[r2SCAN+rVV10] (101) surface of α-cristobalite SiO2 with 4.9 Q³ silanols/nm², gain peak (mostly the bend of OH bonded to Si) in the infrared difference spectrum (after less before, reacting groups only, field normal to the surface, 20 cm-1 line width) of the step O-H* + Hf(NEtMe)4 → O-Hf(NEtMe)3* + HNEtMe, 1.6 nm² cell (remark: not checked against measurements; the product may have lower forms): gain in integrated IR intensity per cell, taken as that of one line of matching height = 29 km/mol
[r2SCAN+rVV10] hydroxylated (-111)-oriented monoclinic HfO2 surface with 2.3 × 10¹⁴ terminal and 2.3 × 10¹⁴ bridging OH per cm², gain peak (mostly the O-H stretch of hydrogen-bonded OH bonded to two Hf; the higher in wavenumber of 2 such) in the infrared difference spectrum (after less before, reacting groups only, field normal to the surface, 20 cm-1 line width) of the step O-H* + Hf(OMe)4 → O-Hf(OMe)3* + MeOH, 1.3 nm² cell (remark: not checked against measurements; the product may have lower forms): gain in integrated IR intensity per cell, taken as that of one line of matching height = 32 km/mol